Crystal	Case	Theory	Remark	Result
the reaction MoO2(acac)2* → MoO2(acac)* + acac* on Mo(321) precovered with 1.2 acac per nm²	1.67 nm² cell, acac: acetylacetonate	RPBE//rev-vdW-DF2	the barrier may be far too high, as the path may not begin at the reactant's lowest pose; DFT didn't follow the whole path; the top lies below the separated reactants or products	energy barrier for the surface reaction from the adsorbed initial state -0.22 eV; energy of the activated complex relative to the reactant in the gas phase -2.46 eV
elementary step cyclo[CH(SiI)CHCHCHCH]* → (Cp)* + SiI* on Mo/Si-terminated (110) tetragonal MoSi2	-	optB88-vdW//rev-vdW-DF2	the same calculation in rev-vdW-DF2 missed its lab check; the saddle has no imaginary mode on a rigid slab; the barrier may be too low, as DFT didn't follow the whole path; a much lower path may exist	energy barrier for the surface reaction from the adsorbed initial state 1.13 eV
reaction Si3H8* → SiH3SiH2SiH2* + H* on Co/Si-terminated CoSi(100) precovered with 1.9 (Cp) per nm²	slab area 1.56 × 10⁻¹⁴ cm² per cell	rev-vdW-DF2	this method missed its lab check on clean surfaces' barriers; an adsorbate has partly split; an adsorbed state may be short-lived; it may split as it lands	energy barrier for the surface reaction from the adsorbed initial state 0.27 eV
the reaction Hf(N(CH3)2)3(NH3)* → Hf(HN(CH3)2)(N(CH3)2)2(NH2)* on Hf/N-terminated HfN(100)	-	r2SCAN+rVV10//rev-vdW-DF2	the same calculation in rev-vdW-DF2 missed its lab check	energy barrier for the surface reaction from the adsorbed initial state 0.94 eV
reaction SiCl4* → SiCl3* + Cl* on Si-terminated PtSi(011) (axes b < a < c) precovered with 3.8 PF3 per nm²	slab area 1.58 × 10⁻¹⁴ cm² per cell	RPBE//rev-vdW-DF2	the layer has a lower arrangement that the search missed; the barrier may be too high, as the path starts above the reactants' lowest state; the surface itself rearranges; the layer rearranges into a higher form than its reference, and a lower one may exist; the reactant is unbound in this method, so this means little	energy barrier for the surface reaction from the adsorbed initial state 2.12 eV
reaction CuI* → Cu* + I* on Al/Cu-terminated θ-CuAl2(101)	-	optB88-vdW//rev-vdW-DF2	the same calculation in rev-vdW-DF2 missed its lab check	energy barrier for the surface reaction from the adsorbed initial state 0.02 eV; energy of the activated complex relative to the reactant in the gas phase -3.22 eV
dissociation of adsorbed SiH4 into adsorbed SiH3 and H on the F-covered, Si-terminated NbSi2(10-12) surface (16.3 F nm⁻²)	slab area 1.53 × 10⁻¹⁴ cm² per cell	RPBE//rev-vdW-DF2	the surface itself rearranges; it may split as it lands; the layer has a lower arrangement that the search missed; the layer rearranges into a higher form than its reference, and a lower one may exist; may include a further rebuilding of the surface; the reactant is unbound in this method, so this means little	energy barrier for the surface reaction from the adsorbed initial state 2.17 eV
the reaction Ru(dmpd)2* → Ru(CH3C(CH)CHC(CH2)CH3)(dmpd)* + H* on Ru(0001) precovered with 7.5 O per nm²	1.59 nm² cell, dmpd: 2,4-dimethylpentadienyl	optB88-vdW//rev-vdW-DF2	the same calculation in rev-vdW-DF2 missed its lab check on clean surfaces' barriers	energy barrier for the surface reaction from the adsorbed initial state 0.52 eV; change in transition-state energy from the clean surface, with both energies relative to the gas 0.33 eV
dissociation of adsorbed N2H4 into 2 adsorbed NH2 on Rh(111) at a Cp precoverage of 1.3 nm⁻²	slab area 1.57 × 10⁻¹⁴ cm² per cell	r2SCAN+rVV10//rev-vdW-DF2	the same calculation in rev-vdW-DF2 missed its lab check on clean surfaces' barriers; the slab's lower magnetic state isn't used	energy barrier for the surface reaction from the adsorbed initial state 0.42 eV; reverse activation energy relative to the separately adsorbed products 1.96 eV
SiHF3* → SiHF2* + F* elementary reaction on Si-terminated ZrSi2 ((021) facet, axes c < a < b)	-	rev-vdW-DF2	this method missed its lab check; DFT didn't follow the whole path	energy barrier for the surface reaction from the adsorbed initial state 0.44 eV; energy of the activated complex relative to the reactant in the gas phase 0.23 eV
surface reaction C6H6* → CHCHCHCHCHCH* over Ir(100)	-	optB88-vdW//rev-vdW-DF2	the same calculation in rev-vdW-DF2 missed its lab check	energy barrier for the surface reaction from the adsorbed initial state 1.58 eV; energy of the activated complex relative to the reactant in the gas phase -1.33 eV
CH3CH2CH2* dissociating to CH3CH2CH* + H* on Al/Cu-terminated η2-CuAl(001) (b < c < a)	-	optB88-vdW//rev-vdW-DF2	the same calculation in rev-vdW-DF2 missed its lab check; the barrier may be too low, as DFT didn't follow the whole path	energy barrier for the surface reaction from the adsorbed initial state 1.89 eV